Calculated properties

Y2H2ClI3 (P3m1), neutral Y vacancy (site 1 of 2), 32-atom cell; HSE06+D3(BJ); calculated largest energy gap near the Fermi level: 3.301 eV; calculated energy of the lowest unoccupied state relative to the highest occupied state: 0.000 eV; max. atomic spin moment m$_{s}$: 0.124 μB
MoMnF$_{5}$ (C2/c), neutral vacancy on the Mn sublattice (VMn), 28-atom host supercell; PBEsol; average outward displacement of the defect's nearest neighbors: 0.181 angstrom; displacement d$_{max}$ of the most displaced host atom: 0.389 angstrom